Calculated properties

* Rb2Zn3Ga3As6 (R32): r2SCAN+rVV10 total magnetic moment per atom 0.00 μ_B/atom